Calculated properties

Task: estimate the PBEsol ΔSCF on r2SCAN+rVV10 geometries result for a Br atom (bonded to 2 Ir of the surface; accepting an H bond from O) of reacted HBr (split into Br (on Ir) and H (on O)) on O-covered Ir(111) (0.25 ML, fcc sites, 2×2) (coverage 0.98 per nm²) (remark: other products may be lower).
Answer: bromine 3d5/2 electron binding energy below the Fermi level after calibration against a single experimental peak 68.84 eV

Task: estimate the r2SCAN-D4//ωB97X-D3(BJ) result for gaseous Se(CF3)2 (name: bis(trifluoromethyl)selenium) (remark: not checked against measurements).
Answer: adiabatic ionization potential 9.90 eV, adiabatic electron affinity E<sub>ea</sub> 0.94 eV and vertical detachment energy of the anion 2.65 eV

Q: What does r2SCAN meta-GGA give for wurtzite-structure ZnO with 4.17% of its cation sites occupied by Be (stress-free, one quasi-random Zn46Be2O48 cell, uniform polarization reversal through the layered hexagonal structure) (remark: the same calculation in r2SCAN+rVV10 missed its lab check; real films switch at far lower fields)?
A: The ideal coercive field from the steepest point of the switching energy profile, forward is 21.5 MV/cm and the intrinsic coercive field from the maximum slope of the switching path, backward is 21.5 MV/cm.

Q: What does rev-vdW-DF2 give for the H-transfer step from adsorbed MoHO<sub>2</sub>Cl to the Mo(110) surface, MoHO<sub>2</sub>Cl* → MoO<sub>2</sub>Cl* + H* (remark: the barrier may be too low, as DFT didn't follow the whole path)?
A: The transition-state Mo–H bond length for the bond being broken is 2.32 Å, the magnitude of the TS imaginary frequency with the slab atoms held fixed is 359 cm^-1, the Q<sub>ads</sub>^TS (Bader, net) is -2.40 e and the change in forward activation energy on including zero-point energy is -0.06 eV.